Co7 Cu1 (space group No. 225) was studied in PBEsol+SOC, where its net spin moment equals 1.4 μ_B/atom.
Within r2SCAN+rVV10, Bi3 La4 Te1 (space group No. 13) (+1% (100) biaxial strain) is found to have a density of states within about 0.4 eV of the Fermi energy of 0.345 states/eV per atom, an E_strained − E_unstrained of 1.722 meV atom⁻¹ and a mean in-plane stress σ∥ (positive = tensile) of 0.770 GPa.